formula, case, method, remark, lowest eigenvalue of the elastic dipole tensor in charge state 0 (positive for lattice expansion) [eV], middle principal value of the elastic dipole tensor Pij at q = 0 (positive = expands the crystal) [eV], "P1 in the 0 charge state (elastic dipole principal values ordered P1 ≥ P2 ≥ P3, positive for dilatation of the crystal) [eV]"
baddeleyite-type hafnium(IV) oxide, "Sc at the Hf position paired with H at an interstitial site, in its lowest form at each charge", DFT (r2SCAN), not checked against measurements, -2.0, -0.2, 3.1